First-principles data

clean (0001) surface of ruthenium, HfCl4 adsorbed on a full inhibitor layer of octylphosphonic acid (bound by OctPO3H2 → PC8H18O3* + ½ H2; 5.7 per nm²), 1.57 nm² periodic slab model / transition-state theory on r2SCAN+rVV10 (remark: not checked against measurements; with estimated vibrations) / lg(k$_{des}$/s⁻¹), molecular desorption, T = 150 °C 12.8
clean (110) surface of molybdenum, tricarbonyl(trimethylenemethane)ruthenium adsorbed on a full inhibitor layer of acetic acid (bound by AcOH → C2H3O* + O* + ½ H2; 3.9 per nm²), less one molecule per cell,, 1.54 nm² periodic slab model / transition-state theory on optB88-vdW//r2SCAN+rVV10 (remark: not checked against measurements; it binds more strongly between the inhibitors; rates may be too high at low temperature; with estimated vibrations) / lg(k$_{des}$/s⁻¹), molecular desorption, T = 150 °C 11.8
clean (111) surface of copper, triisobutylaluminium adsorbed on a full inhibitor layer of aniline (bound by aniline → C6H6N* + ½ H2; 5.4 per nm²), 1.48 nm² periodic slab model / transition-state theory on r2SCAN+rVV10 (remark: not checked against measurements; with estimated vibrations) / lg(k$_{des}$/s⁻¹), molecular desorption, T = 150 °C 12.7
NH$_{2}$-covered SiO$_{2}$(101) in the α-cristobalite phase with an areal density of 4.9 NH$_{2}$/nm², tetrakis(ethylmethylamido)hafnium adsorbed, 1.63 nm² periodic slab model / transition-state theory on ωB97M-V//r2SCAN+rVV10 (remark: not checked against measurements; the slab has a lower form; the surface is metastable, as it has a lower form) / lg(k$_{des}$/s⁻¹), molecular desorption, T = 150 °C 10.3 / lg(k$_{des}$/s⁻¹), molecular desorption, T = 250 °C 12.5
W(110) surface covered by half a monolayer of oxygen on triply coordinated sites in a (2×1) pattern, HfCl4 adsorbed on a full inhibitor layer of butanethiol (bound by BuSH → C4H9S* + ½ H2; 5.3 per nm²), 1.70 nm² periodic slab model / transition-state theory on optB88-vdW//r2SCAN+rVV10 (remark: not checked against measurements; with estimated vibrations) / lg(k$_{des}$/s⁻¹), molecular desorption, T = 150 °C 11.8 / lg(k$_{des}$/s⁻¹), molecular desorption, T = 250 °C 12.7
H–Si(110) (every top-layer Si singly H-terminated), GeCl4 adsorbed, 1.25 nm² periodic slab model / transition-state theory on HSE06-D3(BJ)//r2SCAN+rVV10 (remark: not checked against measurements) / lg(k$_{des}$/s⁻¹), molecular desorption, T = 150 °C 11.9 / lg(k$_{des}$/s⁻¹), molecular desorption, T = 250 °C 12.7
clean (0001) surface of cobalt, tricarbonyl(trimethylenemethane)ruthenium adsorbed on a full inhibitor layer of trimethoxy(propyl)silane (bound by Si(nPr)(OMe)3 → SiC6H15O3* + ½ H2; 1.4 per nm²), 1.47 nm² periodic slab model / transition-state theory on optB88-vdW//r2SCAN+rVV10 (remark: not checked against measurements; it binds more strongly between the inhibitors; with estimated vibrations) / lg(k$_{des}$/s⁻¹), molecular desorption, T = 150 °C 10.8 / lg(k$_{des}$/s⁻¹), molecular desorption, T = 250 °C 12.2 / lg(k$_{des}$/s⁻¹), molecular desorption, T = 350 °C 13.0
amorphous MoO$_{3}$, OH coverage 4.1 nm⁻² (native MoOx model), MoCl5 adsorbed on a full inhibitor layer of bis(dimethylamino)dimethylsilane (bound by SiMe2(NMe2)2 + H* → SiC4H12N* + C2H7N; 2.0 per nm²), 1.46 nm² periodic slab model / transition-state theory on rev-vdW-DF2//r2SCAN+rVV10 (remark: not checked against measurements; a structure isn't fully relaxed; one patch of a glass that a learned potential made; with estimated vibrations) / lg(k$_{des}$/s⁻¹), molecular desorption, T = 250 °C 12.1
a-HfO$_{2}$ (6.7 OH/nm²), tetrakis(dimethylamido)hafnium adsorbed on a full inhibitor layer of butyl(dimethylamino)dimethylsilane (bound by SiMe2(nBu)(NMe2) + H* → SiC6H15* + C2H7N; 2.5 per nm²), 1.19 nm² periodic slab model / transition-state theory on ωB97M-V//r2SCAN+rVV10 (remark: not checked against measurements; one patch of a glass that a learned potential made; with estimated vibrations) / lg(k$_{des}$/s⁻¹), molecular desorption, T = 150 °C 10.3 / lg(k$_{des}$/s⁻¹), molecular desorption, T = 250 °C 12.0
clean (100) surface of TiN, Mo(CO)6 adsorbed on a full inhibitor layer of 1-octanethiol (bound by OctSH → C8H17S* + ½ H2; 5.6 per nm²), less one molecule per cell,, 1.78 nm² periodic slab model / transition-state theory on r2SCAN+rVV10 (remark: not checked against measurements; its electronic state is in doubt; the reference layer relaxed to a lower form; with estimated vibrations) / lg(k$_{des}$/s⁻¹), molecular desorption, T = 150 °C 12.5
β-Si$_{3}$N$_{4}$(0001) with Si-H and NH surface densities of 6.0 and 6.0 nm⁻², tricarbonyl(2,3-dimethylbutadiene)ruthenium adsorbed, 1.50 nm² periodic slab model / transition-state theory on r2SCAN+rVV10 (remark: not checked against measurements) / lg(k$_{des}$/s⁻¹), molecular desorption, T = 150 °C 11.9
Si$_{0.5}$Ge$_{0.5}$(100):OH,H with OH on Si and H on Ge in each dimer, alternating sides along the row, bis(ethylcyclopentadienyl)ruthenium adsorbed on a full inhibitor layer of (dimethylamino)trimethylsilane (bound by SiMe3(NMe2) + H* → SiC3H9* + C2H7N; 3.3 per nm²), 1.22 nm² periodic slab model / transition-state theory on r2SCAN+rVV10 (remark: not checked against measurements; one random arrangement of the alloy; with estimated vibrations) / lg(k$_{des}$/s⁻¹), molecular desorption, T = 150 °C 12.8
Ge(100)-(2×1):H with one H per dimer atom, aniline adsorbed, 1.28 nm² periodic slab model / transition-state theory on ωB97M-V//r2SCAN+rVV10 (remark: not checked against measurements) / lg(k$_{des}$/s⁻¹), molecular desorption, T = 150 °C 11.8 / lg(k$_{des}$/s⁻¹), molecular desorption, T = 250 °C 12.7
AlN(0001), with NH2 on three in four of the top Al atoms and NH3 on the rest, carrying the product of Ru(PhEt)(Et-chd) → Ru(PhEt)* + Et-chd, H2 adsorbed, 1.00 nm² periodic slab model / transition-state theory on HSE06-D3(BJ)//r2SCAN+rVV10 (remark: not checked against measurements; includes a rearrangement of the surface; the polar slab has an unscreened field; the precursor's own reaction is doubtful) / lg(k$_{des}$/s⁻¹), molecular desorption, T = 250 °C 13.0 / lg(k$_{des}$/s⁻¹), molecular desorption, T = 350 °C 12.9 / lg(k$_{des}$/s⁻¹), molecular desorption, T = 450 °C 12.8
GaN(0001) with 75% of the surface Ga atoms bearing OH and 25% bearing H$_{2}$O, Mo(CO)6 adsorbed, 1.05 nm² periodic slab model / transition-state theory on ωB97M-V//r2SCAN+rVV10 (remark: not checked against measurements; the polar slab has an unscreened field; the slab has a lower form) / lg(k$_{des}$/s⁻¹), molecular desorption, T = 150 °C 12.8
amorphous Ta$_{2}$O$_{5}$ with 4.7 OH/nm², functionalized by O-H* + MoOCl$_{4}$ → O-MoOCl$_{3}$* + HCl, H2 adsorbed, 1.27 nm² periodic slab model / transition-state theory on rev-vdW-DF2//r2SCAN+rVV10 (remark: not checked against measurements; one patch of a glass that a learned potential made; the precursor's own reaction is doubtful; the slab has a lower form) / lg(k$_{des}$/s⁻¹), molecular desorption, T = 250 °C 13.0 / lg(k$_{des}$/s⁻¹), molecular desorption, T = 350 °C 13.0 / lg(k$_{des}$/s⁻¹), molecular desorption, T = 450 °C 13.0
(0001) facet of wurtzite-type ZnO bearing 5.6 bridging hydroxyl (OH) groups per square nanometer, tetrakis(dimethylamido)hafnium adsorbed on a full inhibitor layer of (dimethylamino)trimethylsilane (bound by SiMe3(NMe2) + H* → SiC3H9* + C2H7N; 2.8 per nm²), 1.44 nm² periodic slab model / transition-state theory on optB88-vdW//r2SCAN+rVV10 (remark: not checked against measurements; the polar slab has an unscreened field; with estimated vibrations) / lg(k$_{des}$/s⁻¹), molecular desorption, T = 150 °C 11.4 / lg(k$_{des}$/s⁻¹), molecular desorption, T = 250 °C 12.9